Simulation summary

formula & space group & functional & result \\
\hline
Sn2NiLa8 & C2/m & r²SCAN & ρλ along the worst axis 51.5 ×10⁻¹⁶ Ω m² \\
RhFeTa2 & P4/mmm & r²SCAN & ρλ along the worst axis 25.4 ×10⁻¹⁶ Ω m²; spin polarisation of the current 4 % \\
Zn2YCa & P4/mmm & r²SCAN & ρλ along the worst axis 23.4 ×10⁻¹⁶ Ω m² \\
AuY6Br10 & P-1 & r2SCAN+rVV10 & ρλ along the worst axis 101 ×10⁻¹⁶ Ω m² \\
SnPd2Y & P63/mmc & r²SCAN & ρλ along the worst axis 21.7 ×10⁻¹⁶ Ω m² \\
Ga5Rh9Sr4 & R-3m & r²SCAN & ρλ along the worst axis 25.2 ×10⁻¹⁶ Ω m² \\
Al8Ni4Ca & I4/mmm & r²SCAN & ρλ along the worst axis 22.0 ×10⁻¹⁶ Ω m² \\
Mo5N6 & P63/mcm & r²SCAN & ρλ along the worst axis 78.0 ×10⁻¹⁶ Ω m² \\
AuV8Ta3 & P3m1 & r²SCAN & ρλ along the worst axis 67.2 ×10⁻¹⁶ Ω m² \\
RhCaSr3 & Ima2 & r²SCAN & ρλ along the worst axis 37.8 ×10⁻¹⁶ Ω m² \\
Y4As3S & I4/mmm & r²SCAN & ρλ along the worst axis 29.9 ×10⁻¹⁶ Ω m² \\
ZnIrMg2 & Pmmn & r²SCAN & ρλ along the worst axis 16.7 ×10⁻¹⁶ Ω m² \\
SnSbAs2 & Cm & r2SCAN+rVV10 & ρλ along the worst axis 72.2 ×10⁻¹⁶ Ω m² \\
La6As3P2Te & C2/m & r2SCAN+rVV10 & ρλ along the worst axis 53.2 ×10⁻¹⁶ Ω m² \\
Y3La5P8 & R-3m & r2SCAN+rVV10 & ρλ along the worst axis 400 ×10⁻¹⁶ Ω m² \\
GaZr6Sb2 & P-62m & r²SCAN & ρλ along the worst axis 94.6 ×10⁻¹⁶ Ω m² \\
Ni3Mn & P63/mmc & r²SCAN & ρλ along the worst axis 10.1 ×10⁻¹⁶ Ω m²; spin polarisation of the current 55 % \\
TcCrY2Si2C & Cm & r²SCAN & ρλ along the worst axis 67.4 ×10⁻¹⁶ Ω m² \\
Y8SiSe4S3 & R-3m & r²SCAN & ρλ along the worst axis 32.0 ×10⁻¹⁶ Ω m² \\
Al5ZnHf2 & Pbam & r²SCAN & ρλ along the worst axis 15.4 ×10⁻¹⁶ Ω m² \\
IrCa2Si & R3m & r2SCAN+rVV10 & ρλ along the worst axis 26.8 ×10⁻¹⁶ Ω m² \\
BiPt2BaSb & P21/m & r2SCAN+rVV10 & ρλ along the worst axis 43.5 ×10⁻¹⁶ Ω m² \\
ZnRh2La3 & P4/mmm & r²SCAN & ρλ along the worst axis 32.4 ×10⁻¹⁶ Ω m² \\
AlPd4Y5 & P4/mmm & r²SCAN & ρλ along the worst axis 22.0 ×10⁻¹⁶ Ω m² \\
Ca8Cu2Al & C2/m & r²SCAN & ρλ along the worst axis 36.8 ×10⁻¹⁶ Ω m² \\
Mn5NbTi4 & P4/mmm & r²SCAN & ρλ along the worst axis 29.4 ×10⁻¹⁶ Ω m²; spin polarisation of the current -35 % \\
In5Sc2La2Ca & P4/mbm & r²SCAN & ρλ along the worst axis 26.5 ×10⁻¹⁶ Ω m²; spin polarisation of the current -14 % \\
RuLa6Ge2 & P-62m & r²SCAN & ρλ along the worst axis 34.1 ×10⁻¹⁶ Ω m² \\
In2ZnCa8 & C2/m & r²SCAN & ρλ along the worst axis 82.2 ×10⁻¹⁶ Ω m²; spin polarisation of the current 71 % \\
Sn4AlPd3La2 & P-4m2 & r²SCAN & ρλ along the worst axis 34.6 ×10⁻¹⁶ Ω m² \\
MgYbGe & Pnma & r²SCAN & ρλ along the worst axis 67.0 ×10⁻¹⁶ Ω m² \\
PdRh5V3 & P63/mcm & r²SCAN & ρλ along the worst axis 20.0 ×10⁻¹⁶ Ω m²; spin polarisation of the current -2 % \\